With MACE-MPA-0 (machine-learned potential), we obtain for Ga₆BAs₇ (No. 160) (remark: without LO-TO splitting) a highest phonon wavenumber at q = 0 (without LO–TO splitting) of 431 cm-1.
Calculations on Ce₂FeGe₄ (No. 38) with DFT (PBEsol) yield a largest Fe–ligand distance in the first coordination shell of 2.342 angstrom.